{"formula": "amorphous In-Zn oxide (In:Zn = 5:1)", "case": "In atom (bonded to 5 O at 2.03 to 2.43 Å), defect-free, quenched sample 1", "xc": "r²SCAN", "remark": "such values missed their lab check, which had only other elements; a learned potential made the glass", "quadrupole coupling C_Q of ¹¹⁵In [MHz]": 235, "field-gradient asymmetry η": 0.79}
{"formula": "a-InGaZnO₄ cooled at a rate of 3 × 10¹² K/s", "case": "In atom (bonded to 6 O at 2.04 to 2.54 Å), defect-free, melt-quenched sample 8", "xc": "LAK on r²SCAN geometries", "remark": "such values missed their lab check, which had only other elements; a learned potential made the glass", "quadrupole coupling C_Q of ¹¹⁵In [MHz]": 362}
{"formula": "amorphous In-Ga-Zn oxide (In:Ga:Zn = 4:2:3)", "case": "In atom (with a share of the trapped electrons; neighbours O at 2.13, 2.23, 2.26, 2.26 and 2.31 Å; nearest metal In at 2.75 Å; 2.09 Å from the defect) at an O vacancy holding one H (charge -1; as H on metal; the missing O was bonded to 3 In; nearest metals In at 1.4 Å, In at 2.1 Å, In at 2.3 Å, Zn at 2.9 Å and Zn at 3.3 Å)", "xc": "r²SCAN", "remark": "such values missed their lab check, which had only other elements; a learned potential made the glass; it may ionize in a larger cell; metals trap two of the electrons, and in HSE06 such forms are almost never as stable as charge +1", "quadrupole coupling C_Q of ¹¹⁵In [MHz]": 179, "field-gradient asymmetry η": 0.28}
{"formula": "In-Ga-Zn oxide (amorphous, 10:1:1 metal atomic ratio)", "case": "In atom (bonded to 5 O at 2.09 to 2.22 Å), defect-free, melt-quenched sample 1", "xc": "LAK on r²SCAN geometries", "remark": "such values missed their lab check, which had only other elements; a learned potential made the glass; the sign means little, as η is near 1", "quadrupole coupling C_Q of ¹¹⁵In [MHz]": 249}
{"formula": "In-Ga-O in the amorphous phase (In:Ga at. ratio 1:1)", "case": "In atom (bonded to 6 O at 2.10 to 2.26 Å), defect-free, melt-quenched sample 1", "xc": "r²SCAN", "remark": "such values missed their lab check, which had only other elements; a learned potential made the glass", "quadrupole coupling C_Q of ¹¹⁵In [MHz]": 216, "field-gradient asymmetry η": 0.23}
{"formula": "In-Zn-O in the amorphous phase (In:Zn at. ratio 1:1)", "case": "In atom (bonded to 6 O; 3.83 Å from the defect) at an O vacancy holding one H (charge +1; as H on metal; the missing O was bonded to 2 In and 1 Zn; nearest metals Zn at 1.9 Å, In at 1.9 Å, In at 2.1 Å, Zn at 3.4 Å and Zn at 3.5 Å)", "xc": "LAK on r²SCAN geometries", "remark": "such values missed their lab check, which had only other elements; a learned potential made the glass", "quadrupole coupling C_Q of ¹¹⁵In [MHz]": -147}
{"formula": "amorphous In-Ga oxide (In:Ga = 2:1)", "case": "In atom (bonded to 6 O; 3.72 Å from the defect) at an O vacancy holding two H (charge 0; as two H on metals; the missing O was bonded to 3 In and 1 Ga; nearest metals Ga at 1.9 Å, In at 2.2 Å, In at 2.3 Å, In at 2.5 Å and In at 3.4 Å)", "xc": "r²SCAN", "remark": "such values missed their lab check, which had only other elements; a learned potential made the glass", "quadrupole coupling C_Q of ¹¹⁵In [MHz]": 95, "field-gradient asymmetry η": 0.34}
{"formula": "amorphous In-Ga-Zn oxide (In:Ga:Zn = 5:1:3)", "case": "In atom (bonded to 5 O; to 6 O without the defect; 2.41 Å from the defect) at an O vacancy (charge +2; the missing O was bonded to 3 In; nearest metals In at 2.1 Å, In at 2.4 Å, In at 2.5 Å, Ga at 3.1 Å and Zn at 3.5 Å)", "xc": "HSE06 on r²SCAN geometries", "remark": "such values missed their lab check, which had only other elements; a learned potential made the glass", "quadrupole coupling C_Q of ¹¹⁵In [MHz]": 236}
{"formula": "In-Ga-Zn oxide (amorphous, 4:1:1 metal atomic ratio)", "case": "In atom (bonded to 6 O at 2.09 to 2.27 Å), defect-free, melt-quenched sample 3", "xc": "r²SCAN", "remark": "such values missed their lab check, which had only other elements; a learned potential made the glass", "quadrupole coupling C_Q of ¹¹⁵In [MHz]": 176, "field-gradient asymmetry η": 0.68}
{"formula": "amorphous In₂O₃ (a-In₂O₃)", "case": "In atom (bonded to 5 O; 3.93 Å from the defect) at an O vacancy (charge 0; the missing O was bonded to 4 In; nearest metals In at 1.8 Å, In at 2.0 Å, In at 2.6 Å, In at 3.0 Å and In at 3.7 Å)", "xc": "LAK on r²SCAN geometries", "remark": "such values missed their lab check, which had only other elements; a learned potential made the glass; it may ionize in a larger cell", "quadrupole coupling C_Q of ¹¹⁵In [MHz]": -245}
{"formula": "In-Ga-Zn oxide (amorphous, 3:1:1 metal atomic ratio)", "case": "In atom (bonded to 5 O at 2.07 to 2.15 Å), defect-free, melt-quenched sample 4", "xc": "HSE06 on r²SCAN geometries", "remark": "such values missed their lab check, which had only other elements; a learned potential made the glass", "quadrupole coupling C_Q of ¹¹⁵In [MHz]": 202}
{"formula": "In-Ga-Zn oxide (amorphous, 2:3:1 metal atomic ratio)", "case": "In atom (bonded to 5 O; to 6 O without the defect; 2.64 Å from the defect) at an O vacancy holding one H (charge +1; as H on metal; the missing O was bonded to 1 In, 2 Ga and 1 Zn; nearest metals Ga at 2.0 Å, Ga at 2.2 Å, Zn at 2.2 Å, In at 2.6 Å and Ga at 2.9 Å)", "xc": "r²SCAN", "remark": "such values missed their lab check, which had only other elements; a learned potential made the glass; includes a lasting rearrangement of the glass", "quadrupole coupling C_Q of ¹¹⁵In [MHz]": -167, "field-gradient asymmetry η": 0.79}
{"formula": "In-Ga-O in the amorphous phase (In:Ga at. ratio 3:1)", "case": "In atom (bonded to 5 O; to 6 O without the defect; 2.65 Å from the defect) at interstitial H (charge -1; as a hydroxyl; nearest metals In at 2.7 Å, In at 2.7 Å, In at 2.7 Å, Ga at 2.8 Å and In at 3.2 Å)", "xc": "HSE06 on r²SCAN geometries", "remark": "such values missed their lab check, which had only other elements; a learned potential made the glass; metals trap two of the electrons, and in HSE06 such forms are almost never as stable as charge +1; includes a lasting rearrangement of the glass", "quadrupole coupling C_Q of ¹¹⁵In [MHz]": -125}
{"formula": "In-Ga-Zn oxide (amorphous, 3:1:2 metal atomic ratio)", "case": "In atom (bonded to 4 O at 2.03 to 2.07 Å), defect-free, melt-quenched sample 3", "xc": "HSE06 on r²SCAN geometries", "remark": "such values missed their lab check, which had only other elements; a learned potential made the glass", "quadrupole coupling C_Q of ¹¹⁵In [MHz]": -132}
{"formula": "In-Ga-Zn oxide (amorphous, 1:3:6 metal atomic ratio)", "case": "In atom (bonded to 4 O; to 5 O without the defect; 2.66 Å from the defect) at an O vacancy holding one H (charge +1; as H on metal; the missing O was bonded to 1 In, 1 Ga and 1 Zn; nearest metals Ga at 2.0 Å, Zn at 2.3 Å, In at 2.7 Å, Zn at 3.3 Å and Zn at 3.5 Å)", "xc": "r²SCAN", "remark": "such values missed their lab check, which had only other elements; a learned potential made the glass; includes a lasting rearrangement of the glass", "quadrupole coupling C_Q of ¹¹⁵In [MHz]": 598, "field-gradient asymmetry η": 0.46}
{"formula": "In-Ga-Zn oxide (amorphous, 2:1:1 metal atomic ratio)", "case": "In atom (neighbours O at 2.04, 2.08, 2.10 and 2.34 Å; H at 1.88 Å; nearest metal Ga at 3.14 Å; 1.88 Å from the defect) at an O vacancy holding two H (charge +2; as one H on metal and a hydroxyl; the missing O was bonded to 4 In; nearest metals In at 2.0 Å, In at 2.3 Å, In at 2.4 Å, In at 2.7 Å and In at 3.6 Å)", "xc": "HSE06 on r²SCAN geometries", "remark": "such values missed their lab check, which had only other elements; a learned potential made the glass", "quadrupole coupling C_Q of ¹¹⁵In [MHz]": -152, "field-gradient asymmetry η": 0.56}
{"formula": "In-Ga-Zn oxide (amorphous, 2:1:2 metal atomic ratio)", "case": "In atom (neighbours O at 2.08, 2.12, 2.14, 2.21 and 2.28 Å; nearest metal Zn at 3.05 Å; 3.85 Å from the defect) at interstitial H (charge +1; as a hydroxyl; nearest metals Ga at 2.3 Å, Zn at 2.4 Å, Ga at 2.5 Å, Ga at 2.9 Å and In at 3.3 Å)", "xc": "r²SCAN", "remark": "such values missed their lab check, which had only other elements; a learned potential made the glass; includes a lasting rearrangement of the glass", "quadrupole coupling C_Q of ¹¹⁵In [MHz]": -159, "field-gradient asymmetry η": 0.75}
{"formula": "amorphous In-Ga-Zn oxide (In:Ga:Zn = 1:1:2)", "case": "In atom (bonded to 5 O at 2.06 to 2.34 Å), defect-free, quenched sample 5", "xc": "r²SCAN with semicore states", "remark": "such values missed their lab check, which had only other elements; a learned potential made the glass", "quadrupole coupling C_Q of ¹¹⁵In [MHz]": -191}
{"formula": "amorphous In-Ga oxide (In:Ga = 1:5)", "case": "In atom (bonded to 5 O at 2.08 to 2.26 Å), defect-free, quenched sample 2", "xc": "HSE06 on r²SCAN geometries", "remark": "such values missed their lab check, which had only other elements; a learned potential made the glass", "quadrupole coupling C_Q of ¹¹⁵In [MHz]": 246}
{"formula": "In-Zn-O in the amorphous phase (In:Zn at. ratio 1:2)", "case": "In atom (bonded to 4 O at 2.03 to 2.10 Å), defect-free, melt-quenched sample 2", "xc": "r²SCAN with semicore states", "remark": "such values missed their lab check, which had only other elements; a learned potential made the glass", "quadrupole coupling C_Q of ¹¹⁵In [MHz]": -217}
{"formula": "amorphous In-Zn oxide (In:Zn = 2:1)", "case": "In atom (neighbours O at 2.09, 2.13, 2.20, 2.30 and 2.48 Å; H at 1.84 Å; nearest metal In at 3.18 Å; 1.84 Å from the defect) at an O vacancy holding one H (charge +1; as H on metal; the missing O was bonded to 4 In; nearest metals In at 2.1 Å, In at 2.2 Å, In at 2.6 Å, In at 3.0 Å and In at 3.5 Å)", "xc": "HSE06 on r²SCAN geometries", "remark": "such values missed their lab check, which had only other elements; a learned potential made the glass", "quadrupole coupling C_Q of ¹¹⁵In [MHz]": 366, "field-gradient asymmetry η": 0.22}
{"formula": "amorphous In-Ga-Zn oxide (In:Ga:Zn = 5:1:6)", "case": "In atom (bonded to 4 O and 1 H; to 5 O without the defect; 2.15 Å from the defect) at an O vacancy holding one H (charge +1; as H on metal; the missing O was bonded to 2 In and 2 Zn; nearest metals Zn at 1.9 Å, In at 2.0 Å, In at 2.2 Å, Zn at 2.4 Å and Zn at 3.0 Å)", "xc": "HSE06 on r²SCAN geometries", "remark": "such values missed their lab check, which had only other elements; a learned potential made the glass", "quadrupole coupling C_Q of ¹¹⁵In [MHz]": 336}